Computed values

According to DFT (LDA), the Ni-Ga-Al compound NiGaAl (F-43m, no. 216) (with the lattice vectors of CuGaAl) has an average DOS within approximately ±0.2 eV of the Fermi level of 0.423 states/eV per atom, an average electron speed at the Fermi level of 9.299 10⁵ m/s and a largest single-site spin moment (m_max) of 0.000 Bohr magnetons.
At the SG4 level, CoSi (Pnma) (+1.2% biaxial strain in the (001) plane) shows an average DOS within approximately ±0.2 eV of the Fermi level of 0.666 states/eV per atom, a ΔE vs. the undeformed cell of 3.550 meV atom⁻¹ and a mean in-plane stress σ_∥ (positive = tensile) of 4.117 GPa.
According to DFT-HSE06, HfNbAg (P4/nmm) has an average DOS within approximately ±0.2 eV of the Fermi level of 0.628 states/eV per atom.
According to r2SCAN+SOC, the Ta-Mo compound Ta5Mo (P4/mmm, no. 123) has an average DOS within approximately ±0.2 eV of the Fermi level of 1.119 states/eV per atom.
According to DFT (LDA), ordered In2S1.5Se0.5Te (R3m, no. 160) has an average DOS within approximately ±0.2 eV of the Fermi level of 0.186 states/eV per atom.
According to DFT-PBEsol, ScTaO2 (scandium tantalum oxide) (R3m, no. 160) (with the lattice vectors of ScTaN2) has an average DOS within approximately ±0.2 eV of the Fermi level of 0.525 states/eV per atom, an average electron speed at the Fermi level of 2.789 10⁵ m/s, a directionally averaged bare plasma frequency of 3.711 eV, a free-carrier plasma energy in the ab plane of 3.746 eV, a c-axis Drude plasma frequency of 3.639 eV and a directionally averaged resistivity–mean free path product of 13.83 10⁻¹⁶ Ω m².
At the DFT (LDA) level, Pb2Te3 (lead telluride) (R-3m, no. 166) shows an average DOS within approximately ±0.2 eV of the Fermi level of 0.774 states/eV per atom.
According to DFT-PBEsol, Sc2MoC2 (C2/c) has an average DOS within approximately ±0.2 eV of the Fermi level of 0.534 states/eV per atom, an arithmetic mean of the Voigt and Reuss shear moduli of 104.7 GPa, an E_VRH of 255.8 GPa, a ν (Hill average) of 0.222, a longitudinal sound speed in the polycrystalline material of 7.582 km/s and a transverse wave speed c_T in a polycrystalline solid of 4.534 km/s.
At the optB88-vdW level, AsBi4GaIn4 (R3m, no. 160) shows an average DOS within approximately ±0.2 eV of the Fermi level of 0.119 states/eV per atom.
According to DFT-r2SCAN, Al2N5Sb3 (I-4m2, no. 119) (with the lattice vectors of In3Al2N5) has an average DOS within approximately ±0.2 eV of the Fermi level of 0.355 states/eV per atom.
At the DFT-r2SCAN level, MoPd2 (Cmcm) shows an average DOS within approximately ±0.2 eV of the Fermi level of 0.527 states/eV per atom, a directionally averaged bare plasma frequency of 4.378 eV and a directionally averaged resistivity–mean free path product of 12.00 10⁻¹⁶ Ω m².
At the DFT-PBEsol level, the Hf-Co-Cu-Al compound HfCoCuAl (Pmm2, no. 25) shows an average DOS within approximately ±0.2 eV of the Fermi level of 0.679 states/eV per atom, an average electron speed at the Fermi level of 3.597 10⁵ m/s, an arithmetic mean of the Voigt and Reuss shear moduli of 30.66 GPa, an E_VRH of 86.02 GPa, a directionally averaged bare plasma frequency of 4.555 eV and a directionally averaged resistivity–mean free path product of 10.43 10⁻¹⁶ Ω m².